Computed values

We ran GGA-PBEsol on interstitial N at the Σ3 (112)[1-10] symmetric tilt grain boundary in L12 Al3Sc (one segregated atom for every 1.64 nm² of boundary) (remark: not checked against measurements; the cut leaves faces that lie above the crystal's plain ones) and found that its Rice-Wang change in the work of separation per solute atom (negative if embrittling) (solute at its most stable site on either fracture surface) is -0.32 eV. We ran HSE06//r2SCAN+rVV10 on H-adsorbed Ge(100) (θ = 3.1 H/nm², clean starting surface: p(2×2), buckled dimers) (1.28 nm² surface cell) (remark: r2SCAN+rVV10 missed its lab check on level shifts) and found that its shift of the vacuum level from the unmodified surface (against the potential deep in the slab) is -0.03 eV. We ran r2SCAN+rVV10 on SnCl4 adsorbed on dimerized Si(100)-(2×1) surface saturated with one H atom per dimer atom (1.18 nm² supercell) and found that its change in the cell's dipole moment on adsorption (positive if its positive end points outward) is -0.06 e Å, its zero-point correction to the adsorption energy is 0.01 eV and its harmonic entropy of adsorption (250 °C, 1 bar) is -154 J/(mol K). When *SiI3N(CH3)2 → *N(CH3)2 + *SiI3 on the Si-terminated (112) facet of tetragonal-phase MoSi2 is calculated with harmonic transition-state theory on RPBE//rev-vdW-DF2 (remark: only an estimate, as no saddle converged; further bonds break past the saddle), the log10 of the backward rate constant in s⁻¹ (300 °C, per site at unit coverages) is -6.2 and the log10 of the reaction probability per collision from the gas (300 °C) is -14.6. When interstitial O in PtAl (P213) is calculated with r²SCAN, the relaxation volume (216-site supercell) is 13.1 Å³, the distance from the defect atom to the nearest Al atom is 1.82 Å and the Bader charge of the O defect atom is -1.67 e. We ran LDA on P42/nmc-phase Hf0.5Zr0.5O2 whose cation sites are 6.25% Lu and whose O sites are 1.56% vacant, the vacancies compensating the dopant (polar-phase (111) in-plane lattice, ε_∥ = 0%, this phase in its lowest-energy epitaxial orientation, single quasirandom Hf15Zr15Lu2O63 supercell) (remark: the same calculation in r2SCAN+rVV10 missed its lab check) and found that its mean static permittivity (at fixed strain) is 39.5, its static permittivity normal to the film (at fixed strain, with its fourfold axis at about 55° to the film's normal) is 37.8, its lowest principal static permittivity (at fixed strain) is 21.6, its middle principal static permittivity (at fixed strain) is 45.4 and its highest principal static permittivity (at fixed strain) is 51.5. We ran LDA on r2SCAN+rVV10 geometries on a metal-ferroelectric-metal stack of (001)-oriented P4mm BaTiO3 and Au(001) electrodes at zero bias (16 cation layers, TiO2-terminated bottom and BaO-terminated top, fcc Au strained to match the film, abrupt interfaces, single domain, polarization up after spontaneous reversal from down) (remark: the same calculation in HSE06 missed its lab check; sensitive to the k-mesh; a band edge is near the Fermi level in r2SCAN+rVV10, so carriers may spill into the film) and found that its electron barrier (interface that the polarization points away from) is 0.05 eV, its electron barrier (interface that the polarization points toward) is 0.20 eV, its hole barrier (interface that the polarization points away from) is 1.73 eV and its hole barrier (interface that the polarization points toward) is 1.58 eV. We ran RPBE//rev-vdW-DF2 on the decomposition of surface-bound CH2CH(CH2)O to surface-bound CH2CH(CH)O and hydrogen adatom on Mo(321) (remark: not checked against measurements) and found that its reaction energy (each species adsorbed separately) is 0.14 eV. When substitutional C at the Co site 3.8 Å below the Si-terminated CoSi2(111) surface is calculated with rev-vdW-DF2 (remark: this method missed its lab check on pure metals; the thin clean slab is slightly more stable with its upper planes slid), the substitution energy (C taken from gaseous CH4 minus 2 H2, Co returned to ferromagnetic solid Co) is 4.20 eV. When the C–vacancy complex (C_{S}–V_{S}) in molybdenite (moly disulfide) (P6_3/mmc, No. 194) (2H phase, experimental lattice constants, charge state -2, C_3v symmetry) is calculated with HSE, the mean distance from C to 3 Mo neighbours (for the defect's C) is 1.966 Å. When WSe2 with 4 layers stacked AbA, CaC, AbA, BaB from the bottom up (stacking sequence read from the bottom up, capital letters denote anions) is calculated with HSE06-D3(BJ) on r2SCAN+rVV10 geometries (remark: not checked against measurements), the electrostatic potential step (vacuum above minus below) is -0.6 mV and the out-of-plane 2D polarization (positive upward) is -0.005 pC/m. We ran r2SCAN-D4//ωB97X-D3(BJ) on the gas-phase dissociative electron attachment e⁻ + Si(SiMe3)Cl3 → Si(SiMe3)Cl2⁻ + Cl (remark: not checked against measurements) and found that its thermochemical threshold energy at 0 K is 2.55 eV. We ran DD-r2SCAN on the P–N complex (P_{N}–N_{i}) in wurtzite gallium mononitride (P6_3mc, No. 186) (minimum-energy configuration at every charge state) (remark: not checked against measurements) and found that its lowest principal value of the elastic dipole (positive if it expands the crystal) (charge 0) is 23.4 eV, its middle principal value of the elastic dipole (positive if it expands the crystal) (charge 0) is 26.8 eV and its highest principal value of the elastic dipole (positive if it expands the crystal) (charge 0) is 33.9 eV. When gaseous SiH(NSi2H6)⁻ (doublet, anion of: (disilylamido)hydridosilicon) is calculated with ωB97X-D3(BJ), the zero-point energy is 1.730 eV. When a Ga atom (with a share of the trapped electrons; neighbours O at 1.88, 1.93 and 1.95 Å; nearest metal Zn at 2.55 Å; 1.63 Å from the defect) at an O vacancy (charge 0; the missing O was bonded to 1 In, 1 Ga and 2 Zn; nearest metals Ga at 1.6 Å, Zn at 1.8 Å, In at 2.2 Å, Zn at 2.6 Å and Ga at 3.5 Å) in low-density non-crystalline InGaZnO4 (mass density 5.53 g/cm³) is calculated with r2SCAN ΔSCF (remark: not checked against measurements; a learned potential made the glass), the core-level Ga 2p binding-energy shift (relative to its element's mean in the defect-free film) is -0.48 eV. We ran CCSD(T)//ωB97X-D3(BJ) on the gas-phase dissociative electron attachment e⁻ + Si(nPr)(OMe)2 → Si(nPr)(OMe) + OCH3⁻ (remark: not checked against measurements) and found that its thermochemical threshold energy at 0 K is 1.84 eV. We ran HSE06 on r2SCAN geometries on an O atom (bonded to 1 In, 2 Ga and 1 Zn; 3.14 Å from the defect) at an O vacancy (charge 0; the missing O was bonded to 1 In, 1 Ga and 1 Zn; nearest metals Zn at 1.5 Å, Ga at 1.6 Å, In at 2.5 Å, Ga at 3.1 Å and Ga at 3.1 Å) in amorphous In-Ga-Zn oxide (In:Ga:Zn = 1:3:2) (remark: such values missed their lab check; a learned potential made the glass) and found that its quadrupole coupling C_Q of ¹⁷O is -2.95 MHz. We ran scalar-relativistic LDA on the Na + Cs system (two neutral atoms in free space) (lowest state found, referenced to the free atoms) (remark: not checked against measurements) and found that its interaction energy (2 Å apart) is 3.653 eV, its interaction energy (2.2 Å apart) is 1.822 eV, its interaction energy (2.4 Å apart) is 0.817 eV, its interaction energy (2.6 Å apart) is 0.214 eV, its interaction energy (2.8 Å apart) is -0.175 eV and its interaction energy (3 Å apart) is -0.432 eV. When F at a substitutional site in cubic diamond (carbon) (BTE-RTA, T = 300 K, q = +1, n_def = 1e20 cm⁻³, carrier-phonon scattering not included) is calculated with PBEsol (partly with r2SCAN force constants) + T-matrix and Boltzmann transport (remark: the same calculation in r2SCAN missed its lab check on dopants that give free carriers; from a small supercell, whose images affect the defect strongly), the phonon frequency (below which 50% of the heat is carried) is 5.8 THz and the phonon mean free path (below which 50% of the heat is carried) is 510 nm. When the reaction RuF5* + AlCl3* → AlCl3F* + RuF4* on Al-terminated RuAl(100) is calculated with optB88-vdW//rev-vdW-DF2 (remark: this method puts whole depositions too far uphill), the reaction energy (each species adsorbed separately) is -2.23 eV. When the aqueous equilibrium [Au(H2O)2]⁺ + CH2N5⁻ ⇌ [Au(CH2N5)(H2O)] + H2O (ligand, in any protonation state: 5-aminotetrazolate) is calculated with r2SCAN-D4/SMD//B3LYP-D4 with 12 explicit outer waters (remark: the same calculation in ωB97M-V/SMD missed its lab check; the method's mean absolute error on like measurements is 1.9 log units), the log10 of the binding constant at 25 °C is 13.9. When the reaction Si-O + HCl → Si-Cl + H-O of one molecule with one Si-O bond in organosilicate glass (SiCOH) with one methyl group to each Si (modelled as Si22C22O33H66) (at one 1.61 Å bond picked as typical, with the attacked Si bonded to 3 O and 1 C, and the leaving O to 2 Si at an angle of 149° to the bond) is calculated with transition-state theory on r2SCAN+rVV10 (remark: not checked against measurements; the glass is a bond-switching model; rough, as the saddle's unstable mode wasn't resolved; no tunnelling or back reaction), the log10 of the prefactor in s⁻¹ (including the zero-point term, 25 °C) is 10.6, the log10 of the rate constant in s⁻¹ (once the molecule is beside the bond, 400 °C) is -2.0, the log10 of the rate per bond in s⁻¹ (in equilibrium with the gas at 1 bar, 400 °C) is -5.4, the log10 of the prefactor in s⁻¹ (including the zero-point term, 400 °C) is 11.2, the log10 of the rate constant in s⁻¹ (once the molecule is beside the bond, 900 °C) is 3.8 and the log10 of the rate per bond in s⁻¹ (in equilibrium with the gas at 1 bar, 900 °C) is -0.8. We ran scalar-relativistic MP2 on an isolated pair of neutral Mo and Ag atoms (lowest electronic state found, head-on collision, by centre-of-mass energy) (remark: not checked against measurements) and found that its distance of closest approach (at 1 eV) is 2.058 Å, its distance of closest approach (at 30 eV) is 1.440 Å, its distance of closest approach (at 100 eV) is 1.158 Å, its distance of closest approach (at 300 eV) is 0.922 Å and its distance of closest approach (at 1000 eV) is 0.693 Å. We ran scalar-relativistic r2SCAN on the O + Pd system (two neutral atoms in free space) (best candidate found for the electronic ground state) and found that its energy of the next electron configuration found above the lowest (1.5 Å apart) is 0.16 eV and its energy of the next electron configuration found above the lowest (1.6 Å apart) is 0.15 eV.